Calculated properties

orthorhombic Al1 B2 N2 P1 (Imm2), neutral N vacancy (next to 4 B), 30-atom cell, from the pure elements
functional: MACE-MPA-0 (machine-learned potential)
ΔEf: 2.83 eV

monoclinic ordered Hf0.8Ti0.2N (C2/m)
functional: DFT-PBEsol
density of electronic states g(E) within roughly 0.4 eV on either side of the Fermi level: 0.346 states/eV per atom

monoclinic Hf1 Mo1 N4 W2 (Pm)
functional: rVV10
remark: doubtful: it includes the strain energy of another functional's geometry
energy of mixing ΔE_mix (reference states: W3MoN4 and Hf3MoN4, both in space group Pmn21): -92.54 meV/atom

monoclinic Pb6 S1 Se5(010) surface (C2/m), 19.7 Å film
functional: DFT-PBE
γ_surf: 0.33 J m⁻²

tetragonal Cu1 Ir2(101) surface (I4/mcm), 3.5 Å film
functional: RPBE
remark: doubtful: it includes the strain energy of another functional's geometry
γ_surf: 0.97 J m⁻²

rhombohedral LaAlO3 (R-3c), neutral La antisite on the Al site, 40-atom cell, from the pure elements
functional: DFT-r2SCAN
remark: doubtful: it includes the strain energy of another functional's geometry
ΔEf: 6.32 eV

CoAuIn2Al2 (R-3m), (11-20) surface, 8.4 Å film
functional: PET-OMat-S (machine-learned potential)
γ_surf: 0.95 J m⁻²

orthorhombic O1 Ti2 Zr1 (Cmmm), neutral Ti vacancy, 32-atom cell
functional: DFT-r2SCAN
density of electronic states g(E) within roughly 0.4 eV on either side of the Fermi level: 0.671 states/eV per atom

LaScAs2O8 (I-4m2)
functional: DFT-PBEsol
atomic volume: 13.5 Å³/atom

ScInN2 (P3m1), (11-20) surface, 5.3 Å film
functional: DFT-PBEsol
electron affinity (EA): 3.55 eV

Ca3Ag3P2As (P-62m), (10-10) surface, 18.1 Å film
functional: DFT-PBEsol
electron work function: 2.39 eV

Si4Ge3C (P-43m)
functional: PBE+D2
calculated electronic band gap: 0.00 eV

trigonal ordered Si0.375Ge0.625 (P3m1), substitutional P on the Ge site (site 3 of 5), 20% P
functional: DFT-PBEsol
unit cell dimension a: 3.973 Å
cell parameter along the c axis: 12.34 Å
⟨d⟩ from the doped site to its 4 NNs: 2.331 Å
per-atom volume change ΔV/V0: -3.133 %

rhombohedral Al1 As1 Ga1 Sb1 (R3m)
functional: DFT (LDA)
hole eff. mass (directional harmonic avg.): 0.121 mₑ
modulus of rigidity (Hill average): 38.16 GPa
Hill Young's modulus EH: 95.53 GPa
single-crystal elastic constant C11: 122.4 GPa
single-crystal elastic constant C12: 38.88 GPa
single-crystal elastic constant C13: 31.33 GPa

tetragonal C1 Ge1 Si2 (P-4m2), neutral C vacancy, under -1% of biaxial strain in the (001) plane (on the ordered crystal's own axes), 32-atom cell, from the pure elements
functional: r2SCAN+rVV10
remark: doubtful: it includes the strain energy of another functional's geometry
ΔEf: 1.01 eV

MoReS2Se2 (Cm)
functional: PBE+D3(BJ)
density of electronic states g(E) within roughly 0.2 eV on either side of the Fermi level: 0.419 states/eV per atom